Calculated properties

According to r2SCAN, the (100) facet of Li3Zn4NbS8 in P2 has a surface energy σ of 0.52 J/m2.

At the r2SCAN level, the (20-21) facet of Ru2B in P-6m2 shows a surface energy σ of 2.90 J/m2.

At the r2SCAN level, the (20-1) facet of La8LuSc7SbAsSe12S8Br2 in P1 shows a surface energy σ of 0.65 J/m2.

According to r2SCAN, the (011) surface of Cu3AlTe3 in Pnma has a surface energy σ of 0.29 J/m2.

According to r2SCAN, the (112) facet of CaSn(PO4)2 in C2/m has a surface energy σ of 0.97 J/m2.

According to r²SCAN+rVV10, the (310) surface of CsPaO3 in Pm-3m has a surface energy σ of 1.02 J/m2.

At the r²SCAN+U+rVV10 level, the (211) facet of LuCu2O4 in I4_1/a shows a surface energy σ of 1.60 J/m2.

At the r2SCAN level, the (211) facet of Mg11Zn4TiS16 in I-42m (remark: may be polar) shows a surface energy σ of 0.84 J/m2.

According to r²SCAN+rVV10, the (100) facet of Na2GaAlTe4 in I-42m has a surface energy σ of 0.27 J/m2.

According to PBEsol, the (10-12) facet of Mo2Tc2C3 in P6_3/mmc has a surface energy σ of 3.53 J/m2.

According to r²SCAN+rVV10, the (100) facet of NaSc3O5 in C2/m has a surface energy σ of 0.87 J/m2.

According to r2SCAN, the (001) facet of AgZn2GaTe4 in I-42m has a surface energy σ of 0.37 J/m2.

According to r²SCAN+D3, the (011) facet of Li2ZrSnS4 in P2/c has a surface energy σ of 0.47 J/m2.

At the r2SCAN level, the (110) surface of Nd2CuGa3 in Imm2 shows a surface energy σ of 1.15 J/m2.

According to r2SCAN, the (12-32) facet of V2Re in P-3m1 has a surface energy σ of 3.56 J/m2.

According to r²SCAN+rVV10, the (100) facet of Pr2NiSb2 in I-42d (NSP calculation) has a surface energy σ of 1.00 J/m2.

At the PBEsol level, the (0001) facet of Na2Hf3N4 in R-3m shows a surface energy σ of 0.41 J/m2.

According to r²SCAN+rVV10, the (210) facet of Pb4Ru4O13 in F-43m has a surface energy σ of 1.35 J/m2.

According to r²SCAN+rVV10, the (001) surface of LiCu2TaTe4 in P-42m has a surface energy σ of 0.34 J/m2.

According to r2SCAN, the (10-10) facet of BiGeTaO6 in P312 has a surface energy σ of 0.94 J/m2.

At the r2SCAN level, the (010) facet of Na5SbO5 in C2/c shows a surface energy σ of 0.43 J/m2.

At the PBEsol level, the (041) surface of ZrGeSi in Cmcm shows a surface energy σ of 1.58 J/m2.

At the r2SCAN level, the (20-1) facet of Mg3Pt3Au2B in C2/m shows a surface energy σ of 1.07 J/m2.

According to r2SCAN, the (100) facet of Ti7Ge16WO48 in P1 has a surface energy σ of 0.64 J/m2.